At the r²SCAN+rVV10 level, a free-standing (101) film of 8 cation layers cut from polar orthorhombic (Pca21) HfO2 (polar axis c, with 1 × (F⁻ added on the positive face and O replaced by F on the negative face) per 36 Å² cell) (remark: not checked against measurements) shows a surface stress along the cell's 5.01 Å edge (positive if tensile) of 0.17 N/m, a surface stress perpendicular to the cell's 5.01 Å edge (positive if tensile) of 5.26 N/m and a magnitude of the shear surface stress along the cell's 5.01 Å edge of 0.51 N/m.

At the r²SCAN+rVV10 level, acetylacetone (enol) adsorbed on Si0.5Ge0.5(100)-(2×1), with one Cl on each dimer atom (molecular adsorbate, areal density 0.82 nm⁻²) (remark: one random arrangement of the alloy) shows a net Bader charge on the adsorbate of 0.02 e and a vacuum level shift on adsorption of -0.21 eV.

At the DD-PBE0 on HSE06 geometries level, the complex formed by C incorporated on the O sublattice and a H interstitial (C(O)–H(i)) in quartz (SiO2) (space group P3221, No. 154) (charge 0, spin 1/2, about C1 symmetry, nucleus: Si with 3 O at 1.61 to 1.62 Å and 1 C at 1.80 Å, 1.8 Å from the atom with the most spin, mean of 2 alike) (remark: the isotropic part lacks core polarization) shows an isotropic ²⁹Si hyperfine coupling a of 54.2 MHz and an axial ²⁹Si hyperfine coupling b (A∥ = a + 2b) of -1.94 MHz.

According to B2GP-PLYP-D3(BJ)//ωB97X-D3(BJ), the polar dissociation of an isolated Sn(O)H molecule to SnH⁺ and O⁻ by electron impact (remark: not checked against measurements) has a thermochemical threshold energy at 0 K of 9.31 eV.

According to r²SCAN-D4//ωB97X-D3(BJ), the loss of C6H6 from Ru(C6H6)(C4H6) to give Ru(C4H6) in the gas phase (ligand: butadiene) (remark: not checked against measurements) has a bond dissociation energy at 0 K of 3.10 eV.

According to r²SCAN with HSE06 band edges + a polaron self-interaction correction, La incorporated on the Sn sublattice (La(Sn)) in rutile SnO2 (space group P42/mnm, No. 136) (dopant-favourable growth limit, (Δμ_La, Δμ_Sn) = (-8.19, -3.41) eV with respect to the elements) (remark: not checked against measurements) has a formation energy with Fermi level at valence band top (charge 0) of 4.22 eV.

At the transition-state theory on HSE06-D3(BJ)//r²SCAN+rVV10 level, the reaction NH2* + butanal → N=C4H8* + H2O on amorphous Si3N4 with 4.3 NH2 and 4.3 NH per 100 Å² of surface (1.16 nm² supercell, gas pressure 10 Pa) (remark: r2SCAN+rVV10 missed its lab check on sticking probabilities; its edge-sharing tetrahedra may be unusually reactive; one patch of a glass that a learned potential made; the slab has a lower form; with estimated vibrations) shows a log10 of the net rate per site in s⁻¹, ignoring competing reactions (150 °C) of -11.1, a log10 of the net rate per site in s⁻¹, ignoring competing reactions (250 °C) of -9.3, a log10 of the net rate per site in s⁻¹, ignoring competing reactions (350 °C) of -8.1 and a log10 of the net rate per site in s⁻¹, ignoring competing reactions (450 °C) of -7.1.

At the LAK on r²SCAN geometries level, an H atom (neighbours Zn at 1.73 Å (which has 4 O), Zn at 1.80 Å (4 O); nearest O at 2.47 and 2.67 Å) at interstitial H (charge 0; as H on metal; nearest metals Zn at 1.7 Å, Zn at 1.8 Å, Zn at 3.0 Å, Zn at 3.2 Å and Zn at 3.3 Å) in amorphous gallium-zinc oxide (1:5 Ga:Zn) (remark: a learned potential made the glass; this form is never the stable one in HSE06) shows a net s spin on the atom (in its PAW sphere) of 0.148 electrons.

According to transition-state theory on rev-vdW-DF2//r²SCAN+rVV10, the reaction [C4H9S]* + Hf(OiPr)4 → OiPr* + [C4H9S]Hf(OiPr)3 (Hf(OiPr)4 = tetraisopropoxohafnium) at a full inhibitor layer of butanethiol (bound by BuSH → C4H9S* + ½ H2; 6.1 per nm²), less one molecule per cell, on bare Cu(111) (1.48 nm² cell, gas at 10 Pa) (remark: not checked against measurements; a higher saddle may lie on the way; a surface atom is drawn up, over an unknown barrier; an inhibitor lifts off the surface, over an unknown barrier; from a constrained structure, not a true saddle; the separated products may be too high; the true top may be higher; with estimated vibrations) has a log10 of the net rate per site in s⁻¹, ignoring competing reactions (150 °C) of -29.8, a log10 of the net rate per site in s⁻¹, ignoring competing reactions (250 °C) of -24.9 and a log10 of the net rate per site in s⁻¹, ignoring competing reactions (350 °C) of -21.5.

According to r2SCAN, the complex formed by two interstitial oxygen atoms in cubic Co (space group Fm-3m, No. 225) (108-site cell, d(O–O) = 2.46 Å, 2 bridging host atoms, both O 6-fold coordinated by Co, FM configuration) has a change in the relaxation volume on pairing of -0.3 Å³, a largest displacement of a host atom of 0.28 Å, a Bader charge of O of -1.17 e and a shortest O-Co distance of 1.93 Å.

At the HSE06 on r²SCAN geometries level, a Zn atom (bonded to 5 O; 3.38 Å from the defect) at interstitial H (charge -1; as H on metal; nearest metals Zn at 1.7 Å, In at 1.8 Å, Zn at 2.6 Å, Ga at 3.2 Å and Zn at 3.2 Å) in amorphous In-Ga-Zn oxide (In:Ga:Zn = 1:1:4) (remark: such values missed their lab check; a learned potential made the glass; usually not the lowest form at this charge) shows a quadrupole coupling C_Q of ⁶⁷Zn of 16.5 MHz.

At the RPBE + defect scattering theory level, Mg on a lattice site (Mg(Nb)) in cubic Nb (space group Im-3m, No. 229) shows a residual resistivity in the dilute limit of 4.47 μΩ cm per at.%.

At the HISS level, a water molecule taken up intact or as two OH groups by an amorphous oxide of indium, gallium and zinc in the atomic ratio 2:1:2 (at a site beside a void where it rests at charge 0 as a whole molecule, with O bonded to Zn at 2.07 Å, Fermi level at the conduction band minimum, against water vapour) (remark: a learned potential made the glass; not checked against measurements, and a related check on crystals missed; without dispersion; one site in one model) shows a formation energy (charge 0) of -0.50 eV.

According to r²SCAN-D4//ωB97X-D3(BJ), the loss of OH from MoCl(OH) to give MoCl in the gas phase (remark: not checked against measurements) has a bond dissociation energy at 0 K of 4.00 eV.

At the r2SCAN level, an O atom (neighbours Ga at 1.84 Å (which has 3 O), Zn at 2.07 Å (4 O), Zn at 2.12 Å (4 O), In at 2.18 Å (6 O); 2.47 Å from the defect) at an O vacancy (charge +1; the missing O was bonded to 2 In, 1 Ga and 1 Zn; nearest metals Ga at 1.7 Å, Zn at 2.0 Å, In at 2.5 Å, In at 2.9 Å and Ga at 3.2 Å) in amorphous InGaZnO4 of low density (5.53 g/cm³) (remark: a learned potential made the glass; this form is never the stable one in HSE06) shows a net s spin on the atom (in its PAW sphere) of 0.005 electrons and a net p spin on the atom (in its PAW sphere) of 0.054 electrons.

At the r2SCAN level, a Zn atom (bonded to 4 O; 3.16 Å from the defect) at an O vacancy holding one H (charge +1; as H on metal; the missing O was bonded to 1 In and 3 Zn; nearest metals Zn at 1.9 Å, In at 2.1 Å, Zn at 2.3 Å, Zn at 2.8 Å and Zn at 3.2 Å) in amorphous indium-zinc oxide (1:3 In:Zn) (remark: not checked against measurements; a learned potential made the glass; without the cell's charged background, about 0.2 eV higher per unit of positive charge; with the core hole its sign may differ) shows an initial-state Zn 1s binding-energy shift (relative to its element's mean in the defect-free film) of 0.32 eV and an initial-state Zn 1s binding-energy shift (relative to the same atom without the defect) of 0.01 eV.

At the ωB97M-V//ωB97X-D3(BJ) level, the gas-phase protolysis TaBr5 + N2H4 → Ta(NH2NH)Br4 + HBr (remark: this method missed its lab check on activation energies) shows a transition-state enthalpy at 298 K (relative to the separated reactants, singlet path, step 2 of 2) of -46.8 kJ/mol.

At the BEEF-vdW on rescaled rev-vdW-DF2 geometries level, substitutional Mg on the Rh site 0.5 Å below the Si-terminated (011) surface of MnP-type RhSi (Mg relaxes to an off-site position, axes chosen so that b < a < c) (remark: the same calculation in rev-vdW-DF2 missed its lab check on pure metals) shows a substitution energy (Mg taken from solid Mg, Rh returned to solid Rh) of 1.29 eV and a segregation energy (from the like site 3.3 Å deep, negative if this site is favored) of -0.46 eV.

According to HSE06-D3(BJ)//r²SCAN+rVV10 with a CCSD(T) cluster correction, the etch step (*Si)3SiF + H2O(g) → (*Si)3Si(OH) + HF(g) (H2O replacing F) on Si(111) with a monolayer of F (one on each outermost Si atom) (A_cell = 1.15 nm²) (remark: r2SCAN+rVV10 missed its lab check on barriers) has an activation barrier (from the adsorbed state) of 1.11 eV, a transition-state energy (relative to the separated reactants) of 0.93 eV, a reverse barrier (from the adsorbed products) of 0.82 eV and an overall barrier (largest rise from any state to a later one, desorption included) of 1.11 eV.

According to rev-vdW-DF2, the CH3NHCH2 adsorbate on the Al/Co-terminated CoAl(110) facet (remark: this method missed its lab check) has a formation energy (against CH4(g), NH3(g) and H2(g)) of 1.17 eV.

According to PBEsol, H diffusion in bulk hcp Ru (remark: the same calculation in r2SCAN missed its lab check) has an energy of the substitutional H above the most stable state of H there of 2.60 eV and an energy of the interstitial H above the most stable state of H there of 0.00 eV.

At the rev-vdW-DF2 level, SiCl2F2* → SiCl2F* + F* on Ru/Si-terminated RuSi(110) with the CsCl structure (remark: this method missed its lab check; DFT didn't follow the whole path) shows an activation barrier from the adsorbed reactant of 0.83 eV and an energy of the transition state relative to the gas-phase reactant of 0.50 eV.

According to HSE06, a Si dangling bond (backed by two Si and one O) with added H near the interface of La-doped HfO2/SiO2 on Si(001) (0.5 Å into the Si from interface 1, the upper (001) face of Si against SiO2) (remark: one site in one model) has a net spin moment (charge state 0) of 0.00 μB.

According to B2GP-PLYP-D3(BJ)//ωB97X-D3(BJ), the gas-phase dissociative electron attachment e⁻ + ZnEt(iPr) → Zn(iPr) + C2H5⁻ (remark: not checked against measurements) has a thermochemical threshold energy at 0 K of 2.99 eV.